Simulation summary

C (space group Fd-3m), Be on C's site next to Ge on C's site, charge -1, spin 1/2, about C3v symmetry, nucleus: C with 3 C at 1.51 to 1.52 Å and 1 Ge at 1.80 Å, 1.8 Å from the atom with the most spin, mean of 3 alike by r2SCAN on HSE06 geometries (remark: in a test radical the isotropic part was over 25% off the all-electron value) => isotropic ¹³C hyperfine coupling constant 11.6 MHz, axial component b of the carbon-13 hyperfine tensor (A∥ = a + 2b) 3.07 MHz
bare (10-10) surface of wurtzite ZnO, reaction SiH(NMe2)3 → SiH(NMe2)2* + NMe2* (dissociative adsorption), surface supercell of 1.34 nm² by transition-state theory on HSE06-D3(BJ)//r2SCAN+rVV10 (remark: r2SCAN+rVV10 missed its lab check on barriers; a lower path may exist; crowded by its periodic images; the saddle may be that of another motion) => log10 k<sub>ads</sub>→TS (k in s⁻¹) at 100 °C 8.5, log10 k<sub>ads</sub>→TS (k in s⁻¹) at 200 °C 9.4, log10 k<sub>ads</sub>→TS (k in s⁻¹) at 300 °C 10.1, log10 k<sub>ads</sub>→TS (k in s⁻¹) at 400 °C 10.5
BN (space group F-43m), interstitial Ag, in the lowest form on its migration path by DFT-r2SCAN (remark: not checked against measurements) => algebraically smallest eigenvalue of P<sub>ij</sub>, the elastic dipole tensor, in the +1 charge state with E<sub>F</sub> at the valence-band edge (positive if the crystal expands) 45.3 eV, P<sub>2</sub> (principal elastic dipole components ordered P<sub>1</sub> ≤ P<sub>2</sub> ≤ P<sub>3</sub>, positive = expansive), q = +1, E<sub>F</sub> = E<sub>VBM</sub> 59.4 eV, most positive principal value of the elastic dipole tensor for charge state +1, Fermi level pinned at the VBM (positive for an expansive defect) 59.4 eV
amorphous In-Ga-Zn oxide (In:Ga:Zn = 1:4:1), Zn atom (with a share of the trapped electrons; neighbours O at 1.89, 1.96 and 2.49 Å; nearest metal Ga at 2.40 Å; 1.46 Å from the defect) at an O vacancy (charge 0; the missing O was bonded to 1 Ga and 2 Zn; nearest metals Zn at 1.5 Å, Ga at 1.7 Å, Zn at 1.9 Å, Ga at 3.2 Å and In at 3.6 Å) by HSE06 on r2SCAN geometries (remark: such values missed their lab check; a learned potential made the glass; includes a lasting rearrangement of the glass) => zinc-67 quadrupolar coupling C_Q 44.4 MHz, EFG asymmetry parameter η 0.33